bare α-Al2O3(0001), reaction SiH(NMe2)3 → SiH(NMe2)2* + NMe2* (dissociative adsorption), 1.37 nm² cell by r2SCAN+rVV10 -> Si-O distance at the transition state (a bond that the reaction forms) 2.31 Å, N-Al distance at the transition state (a bond that the reaction forms) 1.93 Å, Si-N distance at the transition state (a bond that the reaction breaks) 1.89 Å
α-cristobalite SiO2(101) with 4.9 single silanols per nm², reaction O-SiMe(OMe)2* + H2O → O-SiMe(OH)(OMe)* + MeOH (co-reactant's ligand exchange; following O-H* + SiMe(OMe)3 → O-SiMe(OMe)2* + MeOH; the grafted Si is bonded to one O of the surface), 1.63 nm² cell by r2SCAN+rVV10 -> Si-O distance at the transition state (a bond that the reaction forms) 1.80 Å, H-O distance at the transition state (a bond that the reaction forms, shorter of two) 1.25 Å, H-O distance at the transition state (a bond that the reaction forms, longer of two) 1.40 Å, O-H distance at the transition state (a bond that the reaction breaks, shorter of two) 1.06 Å, O-H distance at the transition state (a bond that the reaction breaks, longer of two) 1.17 Å, Si-O distance at the transition state (a bond that the reaction breaks) 1.95 Å
non-crystalline Si$_{2}$N$_{2}$O with functional groups at areal densities of 1.7 nm⁻² (NH$_{2}$), 3.4 nm⁻² (OH) and 3.4 nm⁻² (NH), etch step (*NH)2(*O)SiF + H2O(g) → (*NH)2SiF(OH) + *OH (H2O breaking the Si-O back bond), site: Si, initial bonds (Å): F 1.59, O 1.64, N 1.69, N 1.71, bond broken: 1.64 Å, cell area: 1.18 nm² by r2SCAN+rVV10 (remark: one patch of a glass that a learned potential made; one site of one small amorphous model; the surface is metastable, as it has a lower form) -> Si-O distance at the transition state (a bond that the reaction forms) 1.85 Å, O-H distance at the transition state (a bond that the reaction forms) 1.17 Å, O-H distance at the transition state (a bond that the reaction breaks) 1.26 Å, Si-O distance at the transition state (a bond that the reaction breaks) 1.98 Å, lower bound on the transition state's imaginary frequency 867 cm-1